Calculated properties

WSi₂O₇ (Pa-3, cubic) by r2SCAN+rVV10 → E_form -2.71 eV atom⁻¹
PbCo₄MnY₁₂ (Immm, orthorhombic) by r2SCAN → net spin moment 0.00 μB/atom